DFT results

Formula  Space group  Case  Functional  Remark  Result
Ni$_2$GeP  Pbcm, orthorhombic  r2SCAN-relaxed structure, c < b < a  r2SCAN  -  areal ballistic conductance for transport normal to the (111) plane 0.718 ×10¹⁵ S/m²
amorphous HfO2 with 6.7 OH per nm²  -  reaction [C5H7O2]* + Hf(NEtMe)4 → NEtMe* + [C5H7O2]Hf(NEtMe)3* (Hf(NEtMe)4 = tetrakis(ethylmethylamido)hafnium) at a full inhibitor layer of acetylacetone (enol) (bound by Hacac + OH* → C5H7O2* + H2O; 3.3 per nm²), less one molecule per cell,, 1.19 nm² cell  HSE06-D3(BJ)//r²SCAN+rVV10  not checked against measurements; one patch of a glass that a learned potential made; other bonds change too  adsorbed-product state energy with respect to the isolated reactants 0.02 eV
surface reaction iPr-amd(ads) + NH$_3$(ads) → HiPr-amd(ads) + NH$_2$(ads) on Cu(111)  -  HiPr-amd: N,N'-diisopropylacetamidine, iPr-amd: N,N'-diisopropylacetamidinate  r²SCAN+rVV10//rev-vdW-DF2  the same calculation in rev-vdW-DF2 missed its lab check  activation barrier with respect to the separately adsorbed reactants 0.87 eV
zinc-blende GeSi  -  Pd replacing Ge (Pd$_\text{Ge}$), ordered model, charge q = 0, n$_{def}$ = 1×10²⁰ cm⁻³  r²SCAN + T-matrix and Boltzmann transport  this method missed its lab check; rough, as its electronic state depends on the k-points; the real, disordered material conducts heat much less well; rough, as an atom is too loosely held to be harmonic  loss of lattice thermal conductivity (LTC) at 300 K 83 %; 1/κ$_{defective}$ − 1/κ$_{pristine}$ at 300 K 39 m K/kW
cristobalite-like GeSe$_2$  I-42d, tetragonal  Y replacing Ge (Y$_\text{Ge}$)  DD-RSH-CAM  this method missed its lab check  maximum stable charge state, q$_{max}$ 1 e; lower limit of the stable charge states -1 e
a-Si$_3$N$_4$ surface at coverages of 4.3 nm⁻² for NH$_2$ and 4.3 nm⁻² for NH  -  Ga atom (bonded to 3 C, and to N of the surface) of intact adsorbed GaMe3, adsorbate coverage of 0.86 per nm²  PBEsol ΔSCF on r²SCAN+rVV10 geometries  its lab check passed, but had no case like this; one small patch, and a learned potential made the glass; the surface is metastable, as it has a lower form; its calibration, in a metal, may not carry over  Ga 2p3/2 core-level binding energy (CLBE, from the surface's pre-adsorption vacuum level, aligned to one measured peak) 1120.13 eV
amorphous InGaZnO$_4$ (a-InGaZnO$_4$)  -  Ga atom (bonded to 4 O; 2.39 Å from the defect) at interstitial H (charge -1; as a hydroxyl; nearest metals Ga at 2.4 Å, Zn at 2.6 Å, In at 2.8 Å, Ga at 3.1 Å and Zn at 3.3 Å)  HSE06 on r²SCAN geometries  such values missed their lab check; a learned potential made the glass; metals trap two of the electrons, and in HSE06 such forms are almost never as stable as charge +1; includes a lasting rearrangement of the glass  ⁷¹Ga quadrupole coupling C_Q (eQV_zz/h) -25.8 MHz
α-cristobalite SiO$_2$(101) surface with 4.9 single silanol groups per nm²  -  band of the O-H stretch of OH bonded to Hf (the 3rd highest in wavenumber of 3 such; one mode per cell) at the reacting site before the step Hf-O-H* + ZrCl4 → Hf-O-ZrCl3* + HCl (earlier: HfCl4 binds at O-H and loses Cl as HCl, then H2O replaces the grafted group's Cl with OH, releasing HCl (three times)), 1.6 nm² supercell  PBEsol  such values missed their lab check in r2SCAN+rVV10  ω$_{harm}$ 3709 cm^-1
Ni(CO)⁻ + CO channel of dissociative attachment to Ni(CO)$_2$ in the gas phase  -  -  CCSD(T)//ωB97X-D3(BJ)  not checked against measurements  thermochemical reaction threshold ΔE(0 K) 1.14 eV
hydrogen-terminated 4H-SiC (000-1) with bilayer-height steps  -  reaction SiCl2(g) + H* → SiHCl2* (insertion in a surface bond) at a surface Si atom at a step's edge, surface cell area 2.62 nm²  r²SCAN+rVV10  not checked against measurements  E$_a$ from the adsorbed state 0.91 eV; transition state energy with respect to the isolated reactants 0.15 eV; barrier for the reverse reaction 1.86 eV
decomposition of adsorbed CF$_3$CO to adsorbed CF$_3$ and CO over the rhodium (111) surface with 4.0 preadsorbed CO per square nanometer  -  1.01 nm² surface supercell  harmonic transition-state theory on optB88-vdW//rev-vdW-DF2  the same calculation in rev-vdW-DF2 missed its lab check on clean surfaces' barriers  log10 k$_f$(200 °C) in s⁻¹ -1.2; log10 k$_f$(300 °C) in s⁻¹ 1.3; log10 k$_f$(400 °C) in s⁻¹ 3.2; log10 of the reverse rate constant in s⁻¹ at 300 °C, per site at unit coverages -6.9
dissociation of adsorbed Mo(NH$_3$)F$_3$ into adsorbed Mo(NH$_3$)F$_2$ and F on Mo/N-terminated β-Mo$_2$N(001)  -  -  rev-vdW-DF2  this method missed its lab check  forward activation barrier from the adsorbed reactant 0.35 eV
Σ3 asymmetric tilt grain boundary in face-centred cubic iridium that joins an (110) plane to an (114) plane about the [1-10] tilt axis  -  -  r²SCAN + Landauer transport  this method missed its lab check; may not be converged  areal resistance 0.379 fΩ m²; average electron reflection coefficient, incident from the (110) grain 43.0 %; average electron reflection coefficient, incident from the (114) grain 43.9 %; area-normalized Landauer conductance 1.148 ×10¹⁵ S/m²
H_i near the a-HfO$_2$/a-InGa$_3$Zn$_2$O$_8$ interface  -  on the a-InGa$_3$Zn$_2$O$_8$ side, 0.6 Å from interface 2, bonds: 1 O at charge +1, 1 Ga and 1 Hf at charge -1  HSE06  one site in one model; one charge is only metastable; this method missed its lab check; includes rebonding  ΔQ = (Σ m$_i$ ΔR_i²)^½ between charge states +1 and 0 13.8 amu^½ Å
gaseous Ir(SiH3)(CO)3  -  name: tricarbonyl(silyl)iridium  ωB97M-V without VV10//ωB97X-D3(BJ)  -  dipole moment μ 1.55 D
Zr$_5$CSb$_3$  P6$_3$/mcm, hexagonal  crystal structure from r2SCAN  r²SCAN+SOC + Boltzmann transport with a constant relaxation time  the same calculation in r2SCAN missed its lab check on Hall coefficients for a constant mean free path  ordinary low-field Hall coefficient R$_H$ for B ∥ a at 295 K (negative for electrons) -4.00 ×10⁻¹⁰ m³/C; ordinary part of the weak-field Hall coefficient at 295 K for H//c (R$_H$ < 0 if electron-like) -25.4 ×10⁻¹⁰ m³/C; orientation-averaged normal Hall coefficient at 295 K (low field, negative for n-type conduction) -11.1 ×10⁻¹⁰ m³/C
amorphous Ga$_2$O$_3$ (a-Ga$_2$O$_3$)  -  H atom (nearest O at 0.988 and 2.83 Å; its O has Ga at 1.93 Å (which has 4 O), Ga at 1.94 Å (4 O)) at an O vacancy holding two H (charge +1; as one H on metal and a hydroxyl; the missing O was bonded to 3 Ga; nearest metals Ga at 1.9 Å, Ga at 1.9 Å, Ga at 2.5 Å, Ga at 3.3 Å and Ga at 3.5 Å)  LAK on r²SCAN geometries  not checked against measurements; a learned potential made the glass; this form is never the stable one in HSE06  ¹H isotropic hyperfine parameter a -10.1 MHz; smallest-magnitude principal value of the ¹H hyperfine tensor 21.5 MHz; middle eigenvalue of the ¹H hyperfine matrix (ordered by magnitude) -23.4 MHz; ¹H HFCC (largest-magnitude principal component) -28.3 MHz
InGaZnO$_4$:Se (R3m, 6.25% substitution on the O site, [Se] = 3.1×10²¹ cm⁻³)  -  crystal with Ga and Zn in separate layers, periodic array of neutral dopants, site beside 1 Ga and 3 Zn, at the undoped r2SCAN lattice, site symmetry 3m, no spin-orbit coupling  TASK on r²SCAN geometries  not checked against measurements; another form is close in energy, and other methods may prefer it; the valence band edge is ill-defined  shift of the lowest VBM sublevel (doped − undoped) -0.538 eV; spectral weight in the lowest-energy level arising from valence band edge splitting 21 %; ΔE on doping of the 2nd-lowest split VBM level 0.639 eV; spectral weight w of the second-lowest-lying state split from the VB edge 47 %
SiCl$_2$OC(CH$_3$)(CHC(CH$_3$)(O))(a) fragmentation to acac(a) + SiCl$_2$(a) on (111)-oriented CoSi$_2$ with a terminating layer of Si  -  acac: acetylacetonate  harmonic transition-state theory on optB88-vdW//rev-vdW-DF2  the same calculation in rev-vdW-DF2 missed its lab check on barriers  log10 k$_f$(200 °C) in s⁻¹ 9.4; log10 k$_f$(300 °C) in s⁻¹ 10.3; log10 k$_f$(400 °C) in s⁻¹ 11.0; log10 of the reverse rate constant in s⁻¹ at 300 °C, per site at unit coverages 11.5
gas-phase dissociative ionization e⁻ + PtMe3(OH) → PtMe2(OH) + CH3⁺ + 2 e⁻  -  -  r²SCAN-D4//ωB97X-D3(BJ)  not checked against measurements  thermochemical reaction threshold ΔE(0 K) 12.08 eV
180° domain boundary on (11-20) in wurtzite CdS  -  IDB with armchair geometry  r²SCAN+rVV10  not checked against measurements  domain wall energy density 138.6 mJ/m²; barrier to domain-wall propagation by one step, whole wall moving together 95.7 mJ/m²; field for barrierless sideways motion of the domain wall as a whole at T = 0 K 17 MV/cm; polarisation difference between the two domains separated by the wall 105.7 μC cm⁻²
a-Ga-Zn-O (cation ratio Ga:Zn = 5:1)  -  Ga atom (neighbours O at 1.90, 1.91, 1.91, 1.97 and 2.01 Å; nearest metal Ga at 2.84 Å; 5.17 Å from the defect) at an O vacancy (charge +1; the missing O was bonded to 3 Ga; nearest metals Ga at 1.9 Å, Ga at 2.1 Å, Ga at 2.4 Å, Ga at 2.4 Å and Ga at 3.2 Å)  LAK on r²SCAN geometries  not checked against measurements; a learned potential made the glass; the isotropic part lacks core polarization; this form is never the stable one in HSE06  ⁶⁹Ga isotropic HFC constant 34.8 MHz; smallest-magnitude principal component of the ⁶⁹Ga HFC tensor 32.1 MHz; intermediate-magnitude ⁶⁹Ga A-tensor principal component 32.6 MHz; ⁶⁹Ga HFC tensor principal value of greatest magnitude 39.8 MHz
a-SiC:H with 42 at.% H (modeled as Si$_{40}$C$_{44}$H$_{60}$)  -  one HCl molecule  transition-state theory on r²SCAN+rVV10  not checked against measurements; the glass is a bond-switching model; for the intact gas, which may also react with the glass; uncertain by an order of magnitude or more; a real film may be far more permeable; in some cells a lower path may be missing, or the gas reacts beyond the saddle  5-cell median of log₁₀ permeability at 25 °C in the dilute limit, with permeability in mol·m/(m²·s·Pa) -52.9; 5-cell median of log₁₀ permeability at 200 °C in the dilute limit, with permeability in mol·m/(m²·s·Pa) -39.2; 5-cell median of log₁₀ permeability at 400 °C in the dilute limit, with permeability in mol·m/(m²·s·Pa) -32.2
CH$_3$CH$_2$C(C)O adsorbed on the Mo(321) surface  -  -  rev-vdW-DF2  this method missed its lab check  formation energy taking CH$_4$(g), H$_2$O(g) and H$_2$(g) as reference states 1.64 eV
NiSi  Pnma, orthorhombic  MnP structure with b < a < c, sheared on the (010) plane in the [001] direction, remaining stresses relaxed to zero  r2SCAN  -  minimum acoustic wave modulus ρv_min² (10.5% shear strain) 6.8 GPa
Σ5 (210)[001] symmetric tilt GB in CsCl-type RuAl with S on Ru sites  -  solute coverage of 0.84 nm⁻²  r2SCAN  -  nearest-neighbor S-Ru distance (shortest) 2.29 Å; nearest-neighbor S-Al distance (shortest) 2.51 Å; expansion normal to the boundary relative to the clean boundary -0.04 Å
isolated neutral V–Ir atom pair  -  collision treated classically, repulsive wall only, lowest state found, as a function of relative translational energy  scalar-relativistic ωB97M-V  not checked against measurements  momentum-transfer cross section at 100 eV 3.97 Å²; momentum-transfer cross section at 300 eV 2.64 Å²; momentum-transfer cross section at 1000 eV 1.54 Å²; momentum-transfer cross section at 3000 eV 0.839 Å²
dissociation of adsorbed Si$_3$H$_8$ into SiH$_3$SiH$_2$SiH$_2$* and H* on Si-terminated Mo$_3$Si(110)  -  -  rev-vdW-DF2  this method missed its lab check; it probably has a faster way to split  forward activation barrier from the adsorbed reactant 0.17 eV; transition-state energy relative to the gas-phase reactant -1.99 eV
anti-CdI2-type Ti2O  P-3m1  r2SCAN structure  LAK  -  resistivity–mean free path product for transport along a, constant-λ approximation 20.6 ×10⁻¹⁶ Ω m²; product of bulk resistivity and electron mean free path for current along c, with constant mean free path 11.3 ×10⁻¹⁶ Ω m²; ρ×λ figure of merit (constant mean free path, from the isotropic average of the conductivity tensor) 16.2 ×10⁻¹⁶ Ω m²
freestanding Hf$_{0.5}$Zr$_{0.5}$O$_2$ membrane with (100) faces and 8 cation layers, derived from the tetragonal P42/nmc polymorph  -  orientation referred to a 3.6 Å × 3.6 Å × 5.2 Å cell, cation planes alternately Hf and Zr, 3 surface O replaced 1:1 with NH per 37 Å² on each face  one-shot HSE06 on r²SCAN+rVV10 orbitals and geometries  not checked against measurements; it may have no barrier to the lower form; rough, as the bare film leaves this phase; only metastable  substitution energy relative to the clean slab, per O replaced by NH, with NH$_3$ as reactant and H$_2$O as by-product (negative if exothermic) 1.108 eV
F atom loss from gas-phase C$_2$F$_3$I⁻ to give CFICF⁻  -  parent molecule: trifluoroiodoethylene  ωB97M-V//ωB97X-D3(BJ)  not checked against measurements  D(0 K) 3.72 eV
a 3-atom Pd cluster on TiN(111), with a full layer of NH in the places of the next N  -  lowest form found, unreacted with the surface  RPBE  the same calculation in r2SCAN+rVV10 missed its lab check; a lower flat form between the capping groups may have been missed; this method wrongly makes the bulk metal magnetic; an idealized termination  excess energy per atom relative to the bulk metal 1.76 eV